Computed values

1. β-Ag2Te [No. 14], (001) slab, 11.6 Å thin film: r2SCAN+D3(BJ) ionization energy 4.24 eV
2. RhCo [P-6m2]: LDA (VWN) density of states within about 0.4 eV of the Fermi level 1.344 states/eV per atom, spin polarisation near the Fermi level -0.54 %, largest spin moment on one atom 1.754 μB